Computed values

optB88-vdW//r2SCAN+rVV10 predicts that the reaction Si(OH)(OtBu)3 → C12H27O4Si* + H* (by O-H scission; Si(OH)(OtBu)3 = tris(tert-butoxy)(hydroxy)silane) on clean Ru(0001) surface (A = 1.01 nm² per cell) (remark: not checked against measurements) has a reaction energy (from the separated reactants to the adsorbed products, with the surface annealed) of -2.47 eV.
RPBE//r2SCAN+rVV10 gives the reaction HfCp2Cl2 → Hf(C5H5)2Cl* + Cl* (HfCp2Cl2 = dichlorobis(cyclopentadienyl)hafnium) on clean Mo(110) surface (A = 1.12 nm² per cell) (remark: not checked against measurements) a reaction energy (from the separated reactants to the adsorbed products) of 0.15 eV.
rev-vdW-DF2//r2SCAN+rVV10 gives the reaction Hf(NMe2)4 → Hf(NMe2)3* + NMe2* (Hf(NMe2)4 = tetrakis(dimethylamido)hafnium) on hydroxylated ZrO2(-111) in the monoclinic phase, with 4.5 bridging OH/nm² (A = 1.33 nm² per cell) (remark: not checked against measurements) a reaction energy (from the separated reactants to the adsorbed products) of -1.99 eV.
rev-vdW-DF2 on r2SCAN+rVV10 geometries predicts that the reaction Si-O + H2O → Si-OH + H-O of one molecule with one Si-O bond in organosilicate glass (SiCOH) with two methyl groups to three Si (modelled as Si27C18O45H54) (at one 1.63 Å bond picked for a low transition state, with the attacked Si bonded to 4 O, and the leaving O to 2 Si at an angle of 126° to the bond) (remark: the same calculation in r2SCAN+rVV10 missed its lab check on reaction energies; the glass is a bond-switching model) has a reaction energy (from the free gas and the empty glass, negative if favourable) of -0.25 eV.
r2SCAN+rVV10//rev-vdW-DF2 predicts that the reaction CH3CH(CH3)NCCHN* → CH3C(CH3)NCCHN* + H* on Al/Co-terminated CoAl(110) (remark: not checked against measurements; the energy of spin polarization is rev-vdW-DF2's; the slab's lower magnetic state isn't used) has a reaction energy (each species adsorbed separately) of -0.52 eV.
r2SCAN+rVV10//rev-vdW-DF2 predicts that loss of one Cl atom from adsorbed SiClF to the surface, forming SiF* and Cl*, on Si-terminated Mo3Si(110) (remark: not checked against measurements) has a reaction energy (each species adsorbed separately) of 0.09 eV.
optB88-vdW//rev-vdW-DF2 gives the reaction CCHCHCHC* → CCHCHCC* + H* on Al/Rh-terminated RhAl(110) (remark: not checked against measurements) a reaction energy (each species adsorbed separately) of 0.52 eV.
RPBE//rev-vdW-DF2 gives the elementary step WI3* + * → WI2* + I* on W(110) (remark: this method puts whole depositions too far uphill; a bond is so stretched that an adsorbate may be little more than its pieces) a reaction energy (each species adsorbed separately) of -0.16 eV.